| crystal | symmetry | case | functional | remark | axial ⁴⁷Ti hyperfine coupling b (A∥ = a + 2b) [MHz] |
|---|---|---|---|---|---|
| m-HfO₂ | - | titanium–lutetium complex (TiHf–LuHf), charge +1, spin 1, about C1 symmetry, nucleus: Ti with 7 O at 1.82 to 2.22 Å, part of the defect, 2.08 Å from the atom with the most spin | r2SCAN on HSE06 geometries | transition-metal guests' couplings missed their lab check; the orbital term is left out, and may be large; in a test radical the isotropic part was over 25% off the all-electron value | -0.12 |
| wurtzite AlN | P63mc | Si on Al's site next to Ti on Al's site, charge 0, spin 1, about C1 symmetry, nucleus: Ti with 4 N at 2.06 to 2.18 Å, part of the defect and with the most spin | PBEsol on HSE06 geometries | transition-metal guests' couplings missed their lab check; the orbital term is left out, and may be large | -3.75 |